DFT results

Q: What does r²SCAN give for Ge (Fd-3m) doped with 0.781 at.% substitutional Cd (3.4×10²⁰ cm⁻³) (periodic array of neutral dopants, at the undoped r2SCAN lattice, conduction band edge taken at L) (remark: the same calculation in HSE06 missed its lab check)?
A: The relative SOC shift of the hole optical mass in the pristine crystal under equivalent rigid-band hole doping is 14 %.

Task: estimate the r²SCAN result for hexagonal InN (P63mc) in which Se substitutes for 1.39% of the N (dopant concentration 4.5×10²⁰ cm⁻³) (periodic array of neutral dopants, at the undoped r2SCAN lattice) (remark: the same calculation in HSE06 missed its lab check).
Answer: spin-orbit-induced relative change in m*_opt of the undoped host at equivalent rigid-band electron doping 0.0 %